r²SCAN with HSE06 band edges predicts that crystalline Zr on an a-ZrO$_{2}$ substrate, interfacial oxygen 2 nm⁻² (remark: a learned potential made the glass; doubtful) has a p-type barrier height of 4.283 eV.
r²SCAN+rVV10 predicts that Cmcm DyCl3(001) on P21/m HfS3(001) has a work of separation per unit area of 0.20 J m-2, a minimum distance across the interface d$_{min}$ of 3.41 Å and an interface dipole of 0.06 eV.
r2SCAN meta-GGA gives a Ti$_{3}$Ir contact to diamond(110) an interfacial energy of 2.50 J m-2.
r²SCAN+rVV10 predicts that I4/mmm Pt2Si(100) on Cc BiScO3(010) (remark: this method failed a lab check: work of separation) has a work of separation per unit area of 1.63 J m-2.
HSE06 with spin–orbit coupling gives the InP/In$_{0.75}$Ga$_{0.25}$As$_{0.0625}$P$_{0.9375}$ heterojunction, (001) orientation, at the in-plane lattice constant of InP a conduction band offset (In$_{0.75}$Ga$_{0.25}$As$_{0.0625}$P$_{0.9375}$ relative to InP) of 0.023 eV, a valence band offset (InP relative to In$_{0.75}$Ga$_{0.25}$As$_{0.0625}$P$_{0.9375}$) of -0.118 eV, a theoretical energy gap of InP of 1.384 eV and a theoretical energy gap of In$_{0.75}$Ga$_{0.25}$As$_{0.0625}$P$_{0.9375}$ of 1.289 eV.
r2SCAN meta-GGA gives a TaSi$_{2}$ contact to Si(110), with O segregation an interfacial energy of 0.65 J m-2.
r2SCAN meta-GGA predicts that P-for-Si substitution at the TiSi$_{2}$(311)/Si(111) interface, TiSi$_{2}$ in the C54 phase (1.3×10¹⁴ cm⁻²) (remark: the contact is strongly strained; an idealized interface; this method failed its lab check) has a relative energy when substituting for Si in the bulk-like region of Si (main interface site = 0) of 0.97 eV, an energy change on moving the solute from the main interface site to a substitutional site in the 6th Si atomic layer of 0.87 eV, a ΔE (substituting for Si in Si atomic layer 3, relative to the main interface site) of 0.58 eV, a site energy w.r.t. the main interface site (substitutional, 1st Si atomic layer) of 0.21 eV, a relative energy of an impurity replacing Si in the first atomic layer of C54 TiSi$_{2}$, with respect to the main interface site of 0.00 eV and an impurity energy on the silicon sublattice deep inside the C54-TiSi$_{2}$ layer, measured from the main interface site of 0.24 eV.
r²SCAN+rVV10 predicts that F-43m GaSb(100) deposited on Amm2 BaTiO$_{3}$(100) has a work of separation per unit area of 0.79 J m-2, a minimum distance across the interface d$_{min}$ of 1.98 Å and an interface dipole of 0.59 eV.
r2SCAN meta-GGA predicts that Sb-doped NiSi(100)/Si(111) interface (Sb on Si site) (0.65×10¹⁴ cm⁻²) (remark: an idealized interface; this method failed its lab check) has a ΔΦ$_{Bn}$ (doped − undoped) of 0.00 eV.
HSE06 hybrid DFT gives Cl as an interstitial at the interface of Si0.75Ge0.25 on Si(001) (1.69×10¹⁴ per cm²) (remark: the alloy is an ordered stand-in) an energy of an interstitial in Si away from the interface, relative to the main interface site of 0.07 eV, an energy of an interstitial at the interface relative to the main interface site of 0.00 eV and an energy of an interstitial in bulk Si$_{0.75}$Ge$_{0.25}$ relative to the main interface site of 0.00 eV.
r2SCAN meta-GGA predicts that largely disordered BaTi on amorphous HfO2 with 2 O/nm² between them (remark: a learned potential made the glass) has a workfunction of the detached gate metal of 2.569 eV and an unrelaxed interfacial separation energy per unit area of 3.019 J m-2.
r²SCAN+rVV10 predicts that Fm-3m Co(100) deposited on F-43m AlP(100) has a minimum distance across the interface d$_{min}$ of 2.24 Å and an interface dipole of -1.92 eV.
r²SCAN+rVV10 predicts that P4/mmm MnPt(101) deposited on Pnma NdRhO$_{3}$(011) (remark: this method failed a lab check: work of separation) has a work of separation per unit area of 2.22 J m-2.
r²SCAN+rVV10 predicts that Pmmn Ag3Sn(001) on R-3m BaSiF6(11-20) has a minimum distance across the interface d$_{min}$ of 2.55 Å and an interface dipole of 0.10 eV.
r²SCAN with HSE06 band edges predicts that an YCu$_{2}$ contact to Ge(110) (remark: this method failed its lab check) has an n-type barrier height of 0.40 eV and a p-type barrier height of 0.25 eV.
HSE06 hybrid DFT predicts that substitutional Ge on the Ga site at the As-terminated Al(001)/GaAs(001) interface (1.56×10¹⁴ cm⁻²) (remark: an idealized interface; the same calculation in r2SCAN failed its lab check on Si and Ge) has an energy at the Ga site in bulk GaAs relative to the main interface site of 0.70 eV, a site energy w.r.t. the main interface site (substituting for Ga, 4th GaAs atomic layer) of 0.28 eV and a solute energy relative to the main interface site (substituted for Ga, second atomic layer on the GaAs side) of 0.00 eV.
r²SCAN+rVV10 with HSE06 band edges gives P-3m1 CaMg$_{2}$As$_{2}$(0001) covered by Fm-3m Ni(111) (remark: this method failed a lab check: a barrier's change between two metals on one substrate) an n-type barrier height of 0.46 eV and a p-type barrier height of 1.38 eV.
r²SCAN with HSE06 band edges predicts that a ScSi contact to Si(111), with Se segregation (remark: this method failed its lab check) has an n-type barrier height of 0.47 eV and a p-type barrier height of 0.65 eV.
r2SCAN meta-GGA gives a Li contact to O-terminated diamond(001) an interfacial energy of -7.13 J m-2.
r²SCAN with HSE06 band edges gives an In contact to 4H-SiC(000-1) (remark: this method failed its lab check) an n-type barrier height of 2.57 eV and a p-type barrier height of 0.57 eV. When In on SiC (6H) is measured, the Schottky barrier for electrons is 0.84 eV (300 K, n-type, I-V).
r²SCAN+rVV10 gives Pnma LaAsTe(001) deposited on Fd-3m Si(100) a minimum distance across the interface d$_{min}$ of 2.57 Å and an interface dipole of -0.93 eV.
HSE06 with spin–orbit coupling gives the InAlN (6.25% In)/AlGaN (31.25% Al) heterojunction, (10−10) orientation, at the in-plane lattice constant of AlN a conduction band offset (Al$_{0.3125}$Ga$_{0.6875}$N relative to In$_{0.0625}$Al$_{0.9375}$N) of -0.480 eV, a theoretical energy gap of In$_{0.0625}$Al$_{0.9375}$N of 5.039 eV and a theoretical energy gap of Al$_{0.3125}$Ga$_{0.6875}$N of 4.087 eV.
r²SCAN+rVV10 gives F-43m CdS(110) deposited on Fd-3m C(110) a minimum distance across the interface d$_{min}$ of 1.85 Å.
r²SCAN with hybrid band edges gives GaN with an a-Al$_{2}$Zn$_{2}$O$_{5}$ overlayer (remark: a learned potential made the glass) a valence band offset (hole barrier) of 1.171 eV.
r²SCAN+rVV10 with HSE06 band edges predicts that TiAl(101) on ZrO2(100) (polar orthorhombic hafnia structure) has an n-type barrier height of 1.12 eV.
r2SCAN meta-GGA predicts that Er$_{3}$Si$_{5}$(0001) film on Si(111) substrate, Pt on the Er site at the interface (1.3×10¹⁴ cm⁻²) (remark: another sort of site lies lower; an idealized interface; this method failed its lab check) has a relative energy when substituting for Si in the bulk-like region of Si (main interface site = 0) of 0.45 eV, a ΔE vs. main interface site (Er site, Er$_{3}$Si$_{5}$ atomic layer 1) of 0.00 eV, an energy of an interstitial at the interface relative to the main interface site of -2.19 eV, an energy at the Si site in bulk Er$_{3}$Si$_{5}$ relative to the main interface site of -2.03 eV and an energy at the Er site in bulk Er$_{3}$Si$_{5}$ relative to the main interface site of -0.12 eV.
r²SCAN+rVV10 predicts that F-43m ZnS(100) deposited on P-31m PbSb$_{2}$O$_{6}$(10-12) has a work of separation per unit area of 1.36 J m-2, a minimum distance across the interface d$_{min}$ of 1.91 Å and an interface dipole of -0.32 eV.
r²SCAN+rVV10 predicts that Pm-3m LaB$_{6}$(111) deposited on P6$_{2}$22 TaGe$_{2}$(0001) has a work of separation per unit area of 2.19 J m-2, a minimum distance across the interface d$_{min}$ of 2.22 Å and a Φ(LaB$_{6}$) − Φ(TaGe$_{2}$) of -0.53 eV.
r2SCAN meta-GGA predicts that crystalline Hf3ZrN4 on amorphous ZrO2 with 7 O/nm² between them (remark: a learned potential made the glass) has a workfunction of the detached gate metal of 5.524 eV.
HSE06 with spin–orbit coupling gives the CdZnO (6.25% Cd)/MgZnO (37.5% Mg) heterojunction, (10−10) orientation, at the in-plane lattice constant of GaN (remark: this method failed a lab check: barrier for holes) a valence band offset (Cd$_{0.0625}$Zn$_{0.9375}$O relative to Mg$_{0.375}$Zn$_{0.625}$O) of 0.405 eV.
r2SCAN meta-GGA predicts that ScCu on 3C-SiC(110) has an interfacial energy of 1.08 J m-2.
r²SCAN+rVV10 predicts that the Re(0001)/ZrO2-terminated BaZrO$_{3}$(001) (cubic perovskite type) interface (remark: this method failed a lab check: a work of adhesion's change between two substrates) has an interface separation energy of 1.44 J m-2, a work of adhesion (capped at twice the metal surface energy) of 1.44 J m-2 and an equilibrium contact angle of 123 °.